r2SCAN+U predicts that K2VO(P2O7) (No. 100) (remark: has imaginary modes) has a most negative phonon frequency of -52 1/cm, a highest phonon frequency ω_max of 1270 1/cm and a frequency of the highest longitudinal optical (LO) mode at the Γ point of 1267 1/cm.